Q: What does HSE06+BSE give for O8 Sb2 Sr1 Zr1 (Cmmm)?
A: The refractive index at λ = 589 nm from the Bethe–Salpeter equation is 2.133.

Q: What does r²SCAN+D3(BJ) give for silicon at the tellurium position in Sb2 Se2 Te1 (R-3m) (1 of 7 replaced)?
A: The lattice constant a is 4.069 Å, the c-axis length is 29.43 Å, the average distance from the dopant site to its 6 nearest neighbors is 2.826 Å and the lattice volume change on a per-atom basis is -2.223 %.

Q: What does HSE give for sulfur at the oxygen position in F5 Fr2 O1 V1 (I4mm) (1 of 4 replaced)?
A: The calculated largest gap near EF is 3.048 eV and the calculated energy gap between occupied and unoccupied states is 3.048 eV.

Q: What does DFT-LDA give for tellurium at the selenium position (site 2 of 2) in Re1 S4 Se4 W3 (Pmm2) (1 of 8 replaced)?
A: The N(E) within ~0.4 eV of EF is 0.230 states/eV per atom, the net spin magnetic moment per cell is 0.004 Bohr magnetons and the largest single-site spin moment (m_max) is 0.001 Bohr magnetons.

Task: estimate the GGA-PBEsol result for the neutral titanium vacancy (7-fold site) in Te8 Ti5 (C2/m) (26-atom simulation cell, Te-rich chemical potentials).
Answer: E_f 0.20 eV

Task: estimate the GGA-PBEsol result for a neutral native zinc interstitial in Ag3 Ba2 Mg1 Zn4 (P-4m2) (30-atom host supercell, chemical potentials taken from the elemental phases) (remark: doubtful).
Answer: E_f 0.49 eV

Task: estimate the GGA-PBEsol result for a neutral native iridium interstitial in Ge6 Ir7 Y4 (Im-3m) (periodic cell with 34 atoms).
Answer: N(E) within ~0.4 eV of EF 0.380 states/eV per atom

Q: What does GGA-PBEsol give for Mn1 Sb2 Zr5 (I4/mcm)?
A: The N(E) within ~0.4 eV of EF is 0.984 states/eV per atom, the spin polarisation near the Fermi level is 12.66 % and the largest single-site spin moment (m_max) is 1.579 Bohr magnetons.